Calculated properties

Pt4S3Te5 [P3m1, trigonal], neutral S vacancy (site 1 of 3), 36-atom cell by optB88-vdW => density of electronic states g(E) within roughly 0.4 eV on either side of the Fermi level 0.388 states/eV per atom